Simulation summary

When solid Re(C5H4NO)(CO)4 (C5H4NO has SMILES [O-]C=C1C=CC=N1) (molecular solid, P21/c, 4 f.u. per primitive cell) is calculated with rev-vdW-DF2 (remark: this method missed its lab check on differences between like compounds; probably too high, as the crystal has no thermal expansion or disorder; a free molecule wasn't fully relaxed), the ΔS_subl (T = 298 K, P = 1 bar) is 216 J/(mol K).

When the sublimation 1/2 Hf2(C8H14NO2)2(OiPr)6(s) → HfC17H35NO5(g) (C8H14NO2 has SMILES COCCN=C(C)C=C(C)[O-]) (molecular crystal, space group P-1, 1 formula unit per primitive cell, hypothetical packing copied from the Zr analogue) is calculated with rev-vdW-DF2 (remark: this method missed its lab check on differences between like compounds; probably too high, as the crystal has no thermal expansion or disorder), the ΔS_subl (T = 298 K, P = 1 bar) is 314 J/(mol K).